La2FeGaN4 (lanthanum iron gallium nitride) in #5 by r²SCAN+rVV10 → E_form -0.92 eV per atom
CsYZnTe3 (cesium yttrium zinc telluride) in #160 by DFT-r2SCAN → E_form -1.26 eV per atom
KLiSc2Se4 (potassium lithium scandium selenide) in #63 by r²SCAN+rVV10 → E_form -1.80 eV per atom
EuBe2N2 in I4/mcm by DFT-r2SCAN → E_form -1.25 eV per atom
RbNbO3 (rubidium niobium oxide) in #74 by r²SCAN+rVV10 → E_form -2.68 eV per atom
LaCoNi3B4 (lanthanum cobalt nickel boride) in #2 by DFT-PBE → E_form -0.40 eV per atom
Cs3 H1 Mn2 P2 in #139 by DFT-r2SCAN → E_form -0.54 eV per atom
NaBaAs in P63/mmc by HSEsol → E_form -0.95 eV per atom
NaFe2F6 (sodium iron fluoride) in #1 by r²SCAN+U → E_form -2.68 eV per atom
LiURuO6 in P-31c by DFT-r2SCAN → E_form -2.24 eV per atom
YSbO4 in P2/c by DFT-HSE06 → E_form -2.44 eV per atom
Sr3H5 (strontium hydride) in #193 by DFT-r2SCAN → E_form -0.55 eV per atom
RbLiCaTe2 (rubidium lithium calcium telluride) in #119 by DFT-r2SCAN → E_form -1.42 eV per atom
NaTiF4 in Pbcn by DFT-r2SCAN → E_form -3.47 eV per atom
KZnGaAs2 (potassium zinc gallium arsenide) in #156 by DFT-r2SCAN → E_form -0.52 eV per atom
V(PO4)F in C2/c by r²SCAN+U → E_form -2.58 eV per atom
FeCl3 (iron chloride) in #12 by r²SCAN+U → E_form -0.97 eV per atom [expt.: FeCl3 (R-3): formation enthalpy -96.4 kcal/mol (291 K)]
FeVMoO7 (iron vanadium molybdenum oxide) in #6 by DFT-PBE → E_form -1.88 eV per atom
C4 Cl6 N4 S2 in #2 by r²SCAN+D4 → E_form 0.03 eV per atom
K3Mg2Ti2F13 (potassium magnesium titanium fluoride) in #71 by r²SCAN+U → E_form -3.58 eV per atom
Na5Ni2F12 (sodium nickel fluoride) in #5 by r²SCAN+U → E_form -2.44 eV per atom
FeCo6Cu intermetallic in #225 by DFT-r2SCAN → E_form 0.07 eV per atom
delta-LiAlO2 by DFT-HSE06 → E_form -2.80 eV per atom [expt.: LiAlO2 (phase not stated): formation enthalpy -1188.7 kJ/mol (298 K)]
Sr(IO3)2 in P-3c1 by r²SCAN+rVV10 → E_form -1.12 eV per atom [expt.: Sr(IO3)2 (P-1): formation enthalpy -1019.2 kJ/mol, or -1.1737 eV/atom (298 K)]